Simulation summary

| Compound | Symmetry | Case | Functional | Remark | Equilibrium activation energy Q for diffusion via Ni vacancies in the Ni-rich limit, measured from its lowest-energy site [eV] | Activation energy for Al-vacancy-mediated diffusion at equilibrium under Ni-rich conditions, referenced to the most stable site [eV] | Activation energy for Ni-vacancy-mediated diffusion at equilibrium under Al-rich conditions, referenced to the most stable site [eV] | Equilibrium activation energy Q for diffusion via Al vacancies in the Al-rich limit, measured from its lowest-energy site [eV] |
|---|---|---|---|---|---|---|---|---|
| AlNi | No. 221 | Si in solid solution, rich limits set by the pure elements or spontaneous vacancies, ignoring other compounds | RPBE on r2SCAN geometries | the same calculation in r2SCAN missed its lab check; this route is in doubt | 5.62 | 2.39 | 2.50 | 3.43 |